Computed values

Hf7Ta (Im-3m)
functional: LDA (VWN)
remark: doubtful: it includes the strain energy of another functional's geometry
ΔH_mix from the Im-3m end members Ta and Hf: 29.14 meV atom⁻¹